DFT results

According to r²SCAN, Sr<sub>2</sub>Sn<sub>3</sub>O<sub>8</sub> [C2/m, monoclinic] has a calculated band-gap energy of 3.03 eV.
According to HSEsol, a (100)-oriented slab of LaVO<sub>3</sub> (lanthanum vanadium trioxide) (thickness ~8 Å, Se replacing the outermost O atoms) has a largest local magnetic moment (spin contribution) of 1.598 μ_B.
At the GGA-PBEsol level, a neutral vacant O site (Va<sub>O</sub>) in monoclinic caustic soda (24-atom supercell) shows a calculated max. energy gap near E<sub>F</sub> of 3.401 eV and a calculated HOMO-LUMO gap of 3.401 eV.
According to PET-MAD-S 1.6 (machine-learned potential), Hf<sub>3</sub>Zr<sub>5</sub>N<sub>8</sub> [P3m1, trigonal] has a shear modulus (VRH average) of 170.9 GPa, a VRH-averaged elastic modulus E of 411.0 GPa, an elastic stiffness constant C<sub>11</sub> of 468.7 GPa, an elastic stiffness constant C<sub>12</sub> of 95.73 GPa, an elastic stiffness constant C<sub>13</sub> of 106.0 GPa and an elastic stiffness constant C<sub>33</sub> of 519.3 GPa.
According to LDA, BaSrTi<sub>2</sub>O<sub>6</sub> (BST 50/50) [R3m, rhombohedral] has a formation energy referenced to the R3m phases of BaTiO<sub>3</sub> and SrTiO<sub>3</sub> of 6.595 meV/atom.
At the r²SCAN level, Ni<sub>6</sub>Au<sub>2</sub>Sn<sub>9</sub>Pb<sub>3</sub> [Pm, monoclinic] shows an average distance between Sn and its 4 nearest neighbours of 2.706 Å and an average distance between Pb and its 4 nearest neighbours of 2.768 Å.
At the r²SCAN level, Fe substituting for Mg (4-fold site) in Mg3BN3 [P63/mmc] (1 in 18) shows a cell parameter a of 3.529 Å, a length of lattice vector c of 15.96 Å, an average distance from the dopant site to its 4 nearest neighbors of 2.095 Å and a volume change per atom of -0.306 %.
According to vdW-DF, CaRh<sub>2</sub>GaGe [P4/nmm, tetragonal] has a calculated band-gap energy of 0.00 eV.